Computed values

## CuAu-ordered Ga0.5Al0.5As, Ni interstitial, atomically ordered alloy
r²SCAN results
Bader charge of the Ni atom in charge state +1: 0.03 e
Bader charge of the Ni atom in charge state 0: -0.13 e